DFT results

1. ThRhGa (P-62m): r2SCAN meta-GGA coherence length ξ of the defect-free superconductor calculated with the r2SCAN functional 674 nm, r2SCAN London penetration depth λ$_L$ in the clean limit 71 nm, electron–phonon coupling constant times mean square phonon energy 79.7 meV², α²F-weighted log-average phonon energy from r2SCAN 11.5 meV
2. Al3 Ni4 Ta1 (R$\bar{3}$m, rhombohedral): r²SCAN+rVV10 mass per unit volume 8.33 g/cm3, signed distance to the hull of all other phases (positive above) 46 meV atom⁻¹, atomisation energy per atom 5.41 eV/atom, density of states at the Fermi level 0.51 per eV per atom
3. Br4 Li2 Mg1 (Cmmm, orthorhombic): r²SCAN+rVV10 E$_f$ -1.73 eV/atom
4. O4 Sn1 Zr1 (Cmmm, orthorhombic), (310) facet: r²SCAN+rVV10 E$_{surf}$ 1.68 J m⁻²